Calculated properties

* Ti2WSi2Ge4 [C2, No. 5]: LAK (remark: doubtful: it includes the strain energy of another functional's geometry) energy of mixing from Ti2WGe6 and Ti2WSi6 in the C222 structure 26.61 meV/atom